Computed values

r²SCAN on HSE06 geometries gives an As-on-Ga antisite defect complexed with a Ga-on-As antisite defect in zinc-blende gallium arsenide [#216] (charge +1, spin 1/2, about Cs symmetry, nucleus: As with 4 Ga at 2.45 to 2.46 Å, 3.97 Å from the atom with the most spin, mean of 2 alike) (remark: probably depends on the cell's size; sensitive to the k-mesh; the isotropic part lacks core polarization; in a test radical the isotropic part was over 25% off the all-electron value) an isotropic part of the ⁷⁵As hyperfine interaction of 9.19 MHz and a b(⁷⁵As) (anisotropic hf term, A∥ = a + 2b) of 8.83 MHz.